Calculated properties

## NaH4WNS4 (No. 82)
HSE06+D3 results
volume: 18.8 Å³ per atom

## Ba2Sc2P2C (No. 139)
DFT (PBEsol) results
volume: 23.0 Å³ per atom

## NiAs-type BaO
r2SCAN meta-GGA results
volume: 20.5 Å³ per atom

## AgCd2GaTe4 (No. 121), +1% biaxial strain in the (001) plane
HSE06 hybrid DFT results
volume: 33.3 Å³ per atom

## PtAl4 (R-3m)
DFT (PBEsol) results
volume: 15.7 Å³ per atom

## Nb2S5 (No. 15)
DFT (PBEsol) results
volume: 19.8 Å³ per atom

## HfZrAsP (P63mc)
MS2 results
volume: 18.8 Å³ per atom

## KNaLiVTe4 (No. 82)
DFT (PBEsol) results
volume: 32.9 Å³ per atom